{"compound": "In₃Li₅O₄", "space_group": "C2/m", "method": "TPSS", "remark": "doubtful: it includes the strain energy of another functional's geometry", "formation energy [eV/atom]": -1.19}
{"compound": "LiMgN", "space_group": "P42/mmc", "method": "DFT-PBEsol", "formation energy [eV/atom]": -0.66}
{"compound": "BaSrRu2O6", "space_group": "Amm2", "method": "DFT-PBE", "formation energy [eV/atom]": -1.70}
{"compound": "CuHV₂O₆", "space_group": "R3", "method": "vdW-DF-C09", "formation energy [eV/atom]": -1.90}
{"compound": "WZrS₂Se₂", "space_group": "Pm", "method": "r²SCAN+D3(BJ)", "formation energy [eV/atom]": -1.05}
{"compound": "ordered Ga₀.₈₇₅Al₀.₁₂₅P₀.₃₇₅As₀.₆₂₅", "space_group": "Cm", "method": "PET-OMAD-S+D3(BJ) (machine-learned potential)", "formation energy [eV/atom]": -0.31}
{"compound": "Ga₂HgSn", "space_group": "Cm", "method": "DFT (r2SCAN)", "formation energy [eV/atom]": 0.14}
{"compound": "MoSb2", "space_group": "Pnnm", "method": "MACE-MPA-0 (machine-learned potential)", "formation energy [eV/atom]": 0.16}
{"compound": "NbZrTi₂Si₈", "space_group": "Amm2", "method": "DFT (r2SCAN)", "formation energy [eV/atom]": -0.53}
{"compound": "PdAgCuBi", "space_group": "P3m1", "method": "DFT-PBE", "remark": "doubtful: it includes the strain energy of another functional's geometry", "formation energy [eV/atom]": 0.21}
{"compound": "BiSbSe₂Te", "space_group": "R3m", "method": "optB88-vdW", "formation energy [eV/atom]": -0.29}
{"compound": "Mo₄N₃", "space_group": "I4/mmm", "method": "DFT-PBE", "remark": "doubtful: it includes the strain energy of another functional's geometry", "formation energy [eV/atom]": -0.20}